Computed values

With GGA-PBEsol, we obtain for Rb2Pt3S4 (Fmmm) an energy of formation of -0.7 eV per atom. Calculations on Sc2AuTl (P4/mmm) with AM05 (remark: doubtful: it includes the strain energy of another functional's geometry) yield an energy of formation of -0.6 eV per atom. With SevenNet-0 (machine-learned potential), we obtain for W2IrPt (Pmm2) ((1+1) SL) an energy of formation of -0.4 eV per atom. With MACE-MPA-0 (machine-learned potential), we obtain for BaNiS3 (P63/mmc) an energy of formation of -0.9 eV per atom.